First-principles data

film of AlP(110) on Th3Sb4(110)
functional: r2SCAN+rVV10
work of separation: 0.98 J/m²
shortest distance across: 2.57 Å
interface dipole: 0.35 eV

Fd-3m Si(110) on P3121 BeF2(10-11)
functional: r2SCAN+rVV10 with HSE06 band edges
valence offset (film less substrate): 6.73 eV
conduction offset (film less substrate): -3.22 eV

B substituting for Si at the IrSi(001)/Si(111) interface, at a coverage of 1.3 × 10¹⁴ atoms cm⁻²
functional: HSE06
remark: another sort of site lies lower; the contact is strongly strained; an idealized interface; the same calculation in r2SCAN failed its lab check
energy relative to the main interface site (in place of Si, in the interior of Si): 0.60 eV
energy relative to the main interface site (in place of Si, in the third atomic layer of Si): 0.39 eV
energy relative to the main interface site (in place of Si, in the first atomic layer of Si): 0.00 eV
energy relative to the main interface site (in place of Si, in the interior of IrSi): 1.50 eV

In0.4375Ga0.5625P/Ge interface, (110) orientation, at the in-plane lattice constant of GaAs
functional: HSE06+SOC
hole barrier from the first layer into the second: -1.002 eV
theoretical first layer's gap: 1.942 eV
theoretical second layer's gap: 0.711 eV

film of Cu2GeTe3(121) on LaBr3(10-10)
functional: r2SCAN+rVV10
remark: this method failed a lab check: work of separation
work of separation: 0.23 J/m²

crystalline Hf3ScN4–a-Al2O3 interface
functional: r2SCAN
remark: a learned potential made the glass; this method failed its lab check
effective work function: 2.880 eV

amorphous B1O0.6N0.6 on GaN
functional: dielectric-dependent PBE0
remark: a learned potential made the glass
theoretical insulator gap: 6.899 eV

Nb3Ga2 on Ge(110)
functional: r2SCAN
interface energy: 1.03 J/m²